Calculated properties

We ran PBE+D3(BJ) on a sheet of Mo2VS4Se2 (space group Cm) (1 layer) and found that its E_f is -0.8 eV atom⁻¹.
We ran SevenNet-0 (machine-learned potential) on orthorhombic Ag4Li4SO3 (space group Imm2) and found that its E_f is -0.9 eV atom⁻¹.
When orthorhombic In2PdNiZr4Zn2 (space group Amm2) is calculated with WC (remark: doubtful: it includes the strain energy of another functional's geometry), the E_f is -0.5 eV atom⁻¹.
When monoclinic Al5Co2Rh3 (space group C2/m) is calculated with SevenNet-0 (machine-learned potential), the E_f is -0.9 eV atom⁻¹.